PBEsol run on AgNaTiO3 [C2/c] finished: electron effective mass = 0.52 m0
PBE run on ordered Sn₀.₅Ge₀.₅O₂(010) surface [P2₁/c], film thickness 4.7 Å finished: γ_surf = 0.9 J m-2
PBE+D3(BJ) run on BiSbSeTe₂ [R3m], arsenic at the selenium position, with 14.3% arsenic finished: unit cell dimension a = 4.224 Å, unit cell dimension c = 29.52 Å, average distance from the dopant site to its 6 nearest neighbors = 2.963 Å, atomic volume change ΔΩ/Ω0 = -0.844 %
HSE06@PBE run on ordered InGa₀.₅Al₀.₅O₃ [Cm] finished: calculated band gap = 3.0 eV
PBEsol run on rhodium, (110)-oriented slab, thickness of about 8 Å, with substitution of the outermost Rh by Cu finished: ⟨dNN⟩ = 2.565 Å, thickness excluding van der Waals radii = 6.380 Å, distance from a substituted site to the nearest host atom in the film = 2.550 Å
PET-OMat-S (machine-learned potential) run on ordered InGa₀.₅Al₀.₅Se₁.₅S₁.₅ [P1] finished: enthalpy of formation = -0.6 eV/atom
PET-OMat-S (machine-learned potential) run on CoMnP₂ [Pmn2₁] (remark: without LO-TO splitting) finished: highest phonon wavenumber at q = 0 (without LO–TO splitting) = 426 cm-1
PBE0@PBE run on ordered Ga₀.₂₅Al₀.₇₅N(112̄0) surface [P3m1], film thickness 4.7 Å finished: electron affinity (EA) = 2.9 eV
WC run on In₃PAsSb(010) surface [Cm], film thickness 8.9 Å finished: E_vac − E_VBM = 4.8 eV
GLLB-SC run on ordered PtSe₀.₇₅S₀.₂₅Te, nanosheet finished: electron effective mass = 1.93 m0
MS2 run on L12 TaCo3 [Pm-3m] finished: electronic density of states near the Fermi level (within about 0.2 eV) = 0.556 states/eV per atom, mean carrier speed at the Fermi energy = 3.210 10⁵ m/s
PET-MAD-S 1.6 (machine-learned potential) run on Au₂S₃I [R3̄m], neutral gold vacancy (6-fold site), relative to the pure elements, supercell of 24 atoms finished: energy of formation = -0.3 eV